Formula	Symmetry	Case	Method	Result
Ir₃B₂	Fdd2	neutral Heᵢ, 30-atom supercell	DFT (PBEsol)	DOS within ~0.4 eV of EF 0.550 states/eV per atom
Ti₂V₃C₄	C2/m	(001) surface, film thickness 6.3 Å	r2SCAN meta-GGA	mean nearest-neighbor separation 2.002 angstrom; geometric slab thickness excluding atomic radii 4.786 angstrom; shortest nearest-neighbor distance 1.964 angstrom